Computed values

LAK on r²SCAN geometries run on low-density amorphous structure of InGaZnO4 at 4.75 grams per cubic centimetre, Ga atom (bonded to 4 O; 3.55 Å from the defect) at interstitial H (charge -1; as H on metal; nearest metals Ga at 1.5 Å, Ga at 3.6 Å, Ga at 3.6 Å and Zn at 3.9 Å) (remark: such values missed their lab check; a learned potential made the glass; usually not the lowest form at this charge) finished: ⁷¹Ga NMR quadrupolar coupling parameter C_Q = 21.2 MHz